Computed values

With r²SCAN, we obtain for kalsilite (KAlSiO<sub>4</sub>) (P6<sub>3</sub>) a formation enthalpy of -3.02 eV per atom. In the lab, it shows a formation enthalpy of -3.1557 eV/atom (kalsilite, 298.15 K).